crystal  case  functional  restoring force on the SiH group at t = 5.9 fs [eV/Å]  restoring force on the SiH group at t = 12.59 fs [eV/Å]  restoring force on the SiH group at t = 21.03 fs [eV/Å]  restoring force on the SiH group at t = 34.53 fs [eV/Å]  restoring force on the SiH group at t = 54.03 fs [eV/Å]  restoring force on the SiH group at t = 76.53 fs [eV/Å]
4H-SiC(0001), with one H on each top Si atom  recoil ejection of SiH from the surface, kick along the outward normal to the group SiH as a whole, which has 3 Si-C bonds to the surface and whose Si lies 1.49 Å below the highest atom, 0.98 nm² cell at 0 K, one trajectory after a recoil of 13.21 eV  r2SCAN molecular dynamics  6.84  8.37  7.47  1.97  0.37  0.19